| Crystal | Space group | Method | Result |
|---|---|---|---|
| Ir2PdZn6 | P-31m, trigonal | r2SCAN meta-GGA | EFG Vzz (Ir) -27.5 ×10²¹ V/m²; iridium electric field gradient (EFG) asymmetry parameter 0.00; Ir quadrupolar coupling magnitude 543 MHz; highest nuclear quadrupole resonance frequency of iridium 272 MHz |
| Mg8Pt2Sn | C2/m, monoclinic | r2SCAN meta-GGA | EFG Vzz (Pt) -4.57 ×10²¹ V/m²; platinum electric field gradient (EFG) asymmetry parameter 0.88 |
| Ca2Rh3Ir2B4 | Fmmm, orthorhombic | r2SCAN meta-GGA | EFG Vzz (Ir) 29.9 ×10²¹ V/m²; iridium electric field gradient (EFG) asymmetry parameter 0.34 |
| Y3Mg3Pt2Au | P-62m | r2SCAN meta-GGA | EFG Vzz (Pt) 18.0 ×10²¹ V/m²; platinum electric field gradient (EFG) asymmetry parameter 0.00; EFG Vzz (Au) 8.29 ×10²¹ V/m²; gold electric field gradient (EFG) asymmetry parameter 0.00; Au quadrupolar coupling magnitude 110 MHz; highest nuclear quadrupole resonance frequency of gold 54.8 MHz |
| Hf4AuInC2 | P-6m2 | r2SCAN meta-GGA | EFG Vzz (C) 0.18 ×10²¹ V/m² |
| CaPdAuGe | P4/nmm, tetragonal | r2SCAN meta-GGA | EFG Vzz (Au) -12.9 ×10²¹ V/m²; gold electric field gradient (EFG) asymmetry parameter 0.00; Au quadrupolar coupling magnitude 170 MHz; highest nuclear quadrupole resonance frequency of gold 85.0 MHz |
| La3Mg3IrPt2 | P-62m | r2SCAN meta-GGA | EFG Vzz (Pt) 22.1 ×10²¹ V/m²; platinum electric field gradient (EFG) asymmetry parameter 0.00 |
| RbSrHgBr5 | C2/c, monoclinic | r2SCAN+rVV10 | EFG Vzz (Hg) -10.1 ×10²¹ V/m²; mercury electric field gradient (EFG) asymmetry parameter 0.36; Hg quadrupolar coupling magnitude 94.3 MHz; highest nuclear quadrupole resonance frequency of mercury 48.2 MHz |
| LaAuSe | P4/nmm, tetragonal | r2SCAN+rVV10 | EFG Vzz (La) -0.01 ×10²¹ V/m²; EFG Vzz (Au) 35.5 ×10²¹ V/m²; gold electric field gradient (EFG) asymmetry parameter 0.00; Au quadrupolar coupling magnitude 470 MHz; highest nuclear quadrupole resonance frequency of gold 235 MHz |
| Np2AuSb4 | P-4m2, tetragonal | r2SCAN+rVV10 | EFG Vzz (Au) -0.37 ×10²¹ V/m²; gold electric field gradient (EFG) asymmetry parameter 0.00; Au quadrupolar coupling magnitude 4.95 MHz; highest nuclear quadrupole resonance frequency of gold 2.47 MHz |
| Zr2Ir2In | P4/mbm, tetragonal | r2SCAN meta-GGA | EFG Vzz (Ir) 12.5 ×10²¹ V/m²; iridium electric field gradient (EFG) asymmetry parameter 0.72 |
| Y3PtAgAuIn3 | P-6, hexagonal | r2SCAN meta-GGA | EFG Vzz (Pt) 34.0 ×10²¹ V/m²; platinum electric field gradient (EFG) asymmetry parameter 0.00 |
| Sc6IrSn2 | P-62m | r2SCAN meta-GGA | EFG Vzz (Ir) 33.6 ×10²¹ V/m²; iridium electric field gradient (EFG) asymmetry parameter 0.00; Ir quadrupolar coupling magnitude 663 MHz; highest nuclear quadrupole resonance frequency of iridium 332 MHz |
| Y5PtAu2 | Pbam, orthorhombic | r2SCAN meta-GGA | EFG Vzz (Pt) 37.8 ×10²¹ V/m²; platinum electric field gradient (EFG) asymmetry parameter 0.38; EFG Vzz (Au) -28.9 ×10²¹ V/m²; gold electric field gradient (EFG) asymmetry parameter 0.83; Au quadrupolar coupling magnitude 383 MHz; highest nuclear quadrupole resonance frequency of gold 212 MHz |
| CaPtAuIn2 | P4/nmm | r2SCAN meta-GGA | EFG Vzz (Au) 1.87 ×10²¹ V/m²; gold electric field gradient (EFG) asymmetry parameter 0.00; Au quadrupolar coupling magnitude 24.7 MHz; highest nuclear quadrupole resonance frequency of gold 12.4 MHz |
| Y2AuZn | P4/mmm, tetragonal | r2SCAN meta-GGA | EFG Vzz (Au) -8.92 ×10²¹ V/m²; gold electric field gradient (EFG) asymmetry parameter 0.00; Au quadrupolar coupling magnitude 118 MHz; highest nuclear quadrupole resonance frequency of gold 59.0 MHz |
| Zr8Co2Pt | C2/m | r2SCAN meta-GGA | EFG Vzz (Pt) -10.7 ×10²¹ V/m²; platinum electric field gradient (EFG) asymmetry parameter 0.26 |
| Ca2PtAl3 | P6_3/mmc, hexagonal | r2SCAN meta-GGA | EFG Vzz (Pt) -3.48 ×10²¹ V/m²; platinum electric field gradient (EFG) asymmetry parameter 0.00 |
| Ca2NiIrZn | Imm2, orthorhombic | r2SCAN meta-GGA | EFG Vzz (Ir) -24.7 ×10²¹ V/m²; iridium electric field gradient (EFG) asymmetry parameter 0.60; Ir quadrupolar coupling magnitude 487 MHz; highest nuclear quadrupole resonance frequency of iridium 258 MHz |
| YTiTaIr2 | I-4m2, tetragonal | r2SCAN meta-GGA | EFG Vzz (Ir) -18.5 ×10²¹ V/m²; iridium electric field gradient (EFG) asymmetry parameter 0.31 |
| La3AuN | Pnma, orthorhombic | r2SCAN+rVV10 | EFG Vzz (Au) 7.61 ×10²¹ V/m²; gold electric field gradient (EFG) asymmetry parameter 0.13; Au quadrupolar coupling magnitude 101 MHz; highest nuclear quadrupole resonance frequency of gold 50.5 MHz |
| GdIr2B2 | Fddd | r2SCAN meta-GGA | EFG Vzz (Ir) 23.4 ×10²¹ V/m²; iridium electric field gradient (EFG) asymmetry parameter 0.15 |
| La2Mn3IrSi4 | P-4m2, tetragonal | r2SCAN meta-GGA | EFG Vzz (Ir) -3.97 ×10²¹ V/m²; iridium electric field gradient (EFG) asymmetry parameter 0.00 |
| PrPtSb | P6_3mc, hexagonal | r2SCAN meta-GGA | EFG Vzz (Pt) 29.2 ×10²¹ V/m²; platinum electric field gradient (EFG) asymmetry parameter 0.00 |
| Ru5PtGa6 | Immm, orthorhombic | r2SCAN meta-GGA | EFG Vzz (Pt) -5.66 ×10²¹ V/m²; platinum electric field gradient (EFG) asymmetry parameter 1 |
| Mn4NiIrAl2 | P-4m2, tetragonal | r2SCAN meta-GGA | EFG Vzz (Ir) -3.87 ×10²¹ V/m²; iridium electric field gradient (EFG) asymmetry parameter 0.00 |
| MnIrSb6 | C2/m, monoclinic | r2SCAN+rVV10 | EFG Vzz (Mn) -0.62 ×10²¹ V/m²; EFG Vzz (Ir) -2.72 ×10²¹ V/m²; iridium electric field gradient (EFG) asymmetry parameter 0.77 |
| CsAuTiSe3 | C2/m, monoclinic | r2SCAN+rVV10 | EFG Vzz (Au) -49.4 ×10²¹ V/m²; gold electric field gradient (EFG) asymmetry parameter 0.29 |
| SrCaAu6 | Pm-3, cubic | r2SCAN meta-GGA | EFG Vzz (Au) -25.7 ×10²¹ V/m²; gold electric field gradient (EFG) asymmetry parameter 0.06; Au quadrupolar coupling magnitude 340 MHz; highest nuclear quadrupole resonance frequency of gold 170 MHz |
| MnPt2Zn8 | Immm, orthorhombic | r2SCAN meta-GGA | EFG Vzz (Pt) 16.8 ×10²¹ V/m²; platinum electric field gradient (EFG) asymmetry parameter 0.60 |
| Cs3AuGe4 | Pmmn, orthorhombic | r2SCAN meta-GGA | EFG Vzz (Au) -46.4 ×10²¹ V/m²; gold electric field gradient (EFG) asymmetry parameter 0.09; Au quadrupolar coupling magnitude 614 MHz; highest nuclear quadrupole resonance frequency of gold 307 MHz |
| Sr2Au4Zn2Ga | I4/mmm, tetragonal | r2SCAN meta-GGA | EFG Vzz (Au) -27.1 ×10²¹ V/m²; gold electric field gradient (EFG) asymmetry parameter 0.12 |